Q: What does ωB97M-V//ωB97X-D3(BJ) give for gaseous SeO3 (name: selenium trioxide)?
A: The energy change of the cation on relaxation from the neutral geometry is -0.49 eV and the anion relaxation energy (E<sub>relaxed</sub> − E<sub>neutral</sub> geometry) is -1.76 eV.

Q: What does ωB97M-V//ωB97X-D3(BJ) give for gaseous InCl2(OSiH3) (name: dichloro(siloxo)indium) (remark: the ion is at best metastable)?
A: The energy change of the cation on relaxation from the neutral geometry is -1.00 eV.